crystal, symmetry, case, theory, remark, result
amorphous In-Ga oxide (In:Ga = 2:1), -, "O atom (bonded to 3 In and 1 Ga; 2.95 Å from the defect) at an O vacancy holding one H (charge +1; as H on metal; the missing O was bonded to 4 In; nearest metals In at 2.2 Å, In at 2.2 Å, In at 2.4 Å, In at 2.6 Å and In at 3.6 Å)", HSE06 on r2SCAN geometries, such values missed their lab check; a learned potential made the glass, quadrupole coupling C_Q of ¹⁷O -1.43 MHz
hexagonal AlCV2, P6_3/mmc, "vacancy-assisted Li migration, replacing aluminum, with an aluminum-site vacancy as its partner", PBEsol on r2SCAN geometries, not checked against measurements, solute-vacancy binding energy (positive if they attract) -0.11 eV
monoclinic HfO2, P2_1/c, "Se substitutional on O (SeO), threefold-coordinated O site, neutral charge state, Se relaxed off-site, defect concentration 1 × 10²⁰ cm⁻³", HSE06 (partly with r2SCAN force constants) + T-matrix and Boltzmann transport, the same calculation in r2SCAN missed its lab check; the host's anharmonic force constants fit less well than usual, mean phonon-defect scattering rate (1.5 THz) 4.0 ns⁻¹; mean phonon-defect scattering rate (2 THz) 19 ns⁻¹; mean phonon-defect scattering rate (3 THz) 82 ns⁻¹; mean phonon-defect scattering rate (4 THz) 80 ns⁻¹; mean phonon-defect scattering rate (6 THz) 130 ns⁻¹; mean phonon-defect scattering rate (8 THz) 130 ns⁻¹
AuAl2, Fm-3m, "interstitial Ar, another low site, Ar takes a site of Al and pushes that atom out, Ar next to 4 Au and 7 Al, host Al displaced off the lattice sites, 0.39 Å from the nearest ideal Al site", r²SCAN, -, vibrational energy ħω of Ar in the fixed host (lowest of three modes) 15 meV; vibrational energy ħω of Ar in the fixed host (middle of three modes) 20 meV; vibrational energy ħω of Ar in the fixed host (highest of three modes) 33 meV
transition state of the gas-phase oxidative addition Ir(hfac)(CO)2 + H2O → IrH(hfac)(OH)(CO)2, -, singlet path; hfac: hexafluoroacetylacetonate, ωB97X-D3(BJ), -, magnitude of the imaginary frequency 1337 cm-1; total Hirshfeld charge on the first reactant's atoms 0.04 e
wurtzite AlN with Dy on 25% of the cation sites, -, "stress-free, one quasi-random Al36Dy12N48 cell, uniform polarization reversal through the layered hexagonal structure", r²SCAN, the same calculation in r2SCAN+rVV10 missed its lab check; real films switch at far lower fields, intrinsic coercive field from the path's steepest slope (forward) 29.4 MV/cm; intrinsic coercive field from the path's steepest slope (backward) 27.0 MV/cm
CH3CH2I* → C2H5* + I* on Ru(0001) at a C2H5 precoverage of 4.9 nm⁻², -, supercell area of 1.02 nm², harmonic transition-state theory on RPBE//rev-vdW-DF2, "the layer has a lower arrangement that the search missed; the program warned about an electronic state; the search may have missed a lower arrangement of the layer; the reactant is unbound in this method, so this means little", log10 of the forward rate constant in s⁻¹ (200 °C) 5.8; log10 of the forward rate constant in s⁻¹ (300 °C) 7.0; log10 of the forward rate constant in s⁻¹ (400 °C) 7.9
amorphous HfO2 on amorphous SiO2, -, O atom (bonded to 1 Si at 1.62 Å and 2 Hf at 2.06 to 2.34 Å; 4.0 Å from the defect's centre; 0.9 Å into the amorphous HfO2 from the interface) at an O vacancy with added H (charge +1; 1.2 Å into the amorphous HfO2 from the interface) in a stack, HSE06 ΔSCF, atoms' shifts narrowly missed their lab check; one small model of the interface, core-level O 1s binding-energy shift (relative to the same atom without the defect) 0.38 eV
rutile O2Ti, -, "Mg substitutional on Ti complexed with a vacant O site (MgTi–VO), charge -1, spin 1/2, about C1 symmetry, nucleus: O with 3 Ti at 1.88 to 2.04 Å, 2.04 Å from the atom with the most spin, mean of 2 alike", PBEsol on HSE06 geometries, "the sign means little, as η is near 1", quadrupole coupling eQVzz/h of ¹⁷O 0.92 MHz
hexagonal Re, P6_3/mmc, "bound vacancy–nitrogen pair, relative to the vacancy-free host, N adjacent to 5 Re, NH3 as N source and H2 as by-product", r2SCAN+rVV10 on rescaled r2SCAN geometries, not checked against measurements, solution energy (without zero-point energy) 3.44 eV; solution energy (with zero-point energy from r2SCAN) 3.03 eV
reaction SiH3CH3* → SiH2CH3* + H* on Ru/Si-terminated CsCl-type RuSi(110) with 8.2 CH3 per nm² preadsorbed, -, supercell area of 0.97 nm², optB88-vdW//rev-vdW-DF2, "the same calculation in rev-vdW-DF2 missed its lab check on clean surfaces' barriers; the surface itself rearranges; the layer rearranges into a higher form than its reference, and a lower one may exist", "activation barrier from the adsorbed reactant 0.30 eV; reverse activation barrier from the separately adsorbed products 0.57 eV; energy of the transition state relative to the gas-phase reactant 0.00 eV; energy of the transition state less that on the clean surface, both relative to the gas 1.10 eV"
"MgZnO2 (Pmc2₁) with 3.12% Sn on the Zn site, 6.6×10²⁰ Sn atoms/cm³", -, "ordered alloy, periodic dopants in charge state q = 0, undoped lattice parameters from r2SCAN, w/o SOC", r²SCAN, not checked against measurements, "band velocity relative to the undoped band's (corrected for the array's band folding, conduction band, at the level that one electron per dopant would reach) 0.93; spectral weight kept by the unfolded band (conduction band, at the level that one electron per dopant would reach) 81 %; share of the band on Sn (conduction band, at the level that one electron per dopant would reach) 3.3 %; share of the band on the replaced atom before doping (conduction band, at the level that one electron per dopant would reach) 1.0 %"
wurtzite GaN, P6_3mc, "Al substitutional on Ga complexed with interstitial H (Al_Ga–H_i), total magnetization (μB): 1 for q = 0, 0 for q = -1", HISS, "one charge is never the lowest (negative U); the pair isn't bound at some charges; such barriers missed their lab check, and real ones can be far lower", classical capture barrier from the configuration-coordinate curves (electron capture at charge 0) 0.05 eV; Marcus capture barrier (electron capture at charge 0) 0.08 eV; classical capture barrier from the configuration-coordinate curves (hole capture at charge -1) 0.57 eV; Marcus capture barrier (hole capture at charge -1) 0.24 eV
hydroxylated α-cristobalite SiO2(101) with 4.9 single silanols per nm², -, "reaction O-H* + BCl3 → O-BCl2* + HCl (first ligand exchange), 1.63 nm² supercell", r2SCAN+rVV10, other bonds change too, length of the new B-O bond in the product 1.34 Å
nickel interstitial in amorphous HfSiO4, -, "charge -1 e, most stable site in each amorphous cell, cell-averaged", r²SCAN, this method missed its lab check; a learned potential made the glass, distance from Ni to its nearest atom 1.96 Å
"MoO2Cl2* → MoOCl2* + O* on Cl-precovered, Si-terminated Mo3Si(110) (7.4 Cl/nm²)", -, supercell area of 1.35 nm², harmonic transition-state theory on optB88-vdW//rev-vdW-DF2, "the same calculation in rev-vdW-DF2 missed its lab check on clean surfaces' barriers; the layer rearranges into a higher form than its reference, and a lower one may exist; any barrier to entering the layer is left out; may be too fast, as any rise to the separated fragments isn't counted", "log10 of the reaction probability per collision from the gas (300 °C, if the layer doesn't block it) -1.7"